Within PBEsol, Ag2CuSn [P2_1/m, monoclinic] (+3% isotropic strain within the (001) plane) is found to have a longest Ag–X distance (X = first-shell neighbor) of 3.046 Å and an ε_⊥ (normal to the (001) plane) of -4.059 %. Within r²SCAN, a two-dimensional crystal of GaS is found to have an E_vac − E_CBM of 3.72 eV. Within PBEsol, NV [P6_3/mmc, hexagonal] (+0.5% isotropic strain within the (0001) plane) is found to have an average DOS within approximately ±0.2 eV of the Fermi level of 0.401 states/eV per atom, a Fermi velocity averaged over the Fermi surface of 2.859 10⁵ m/s, a strain-induced change in total energy of 0.967 meV/atom and an average of the two in-plane principal stresses (tension taken as positive) of 3.703 GPa. GeO8Si3 [C2, monoclinic] (-2% isotropic strain within the (001) plane) was studied in PBEsol, where its effective mass of electrons equals 0.59 m₀.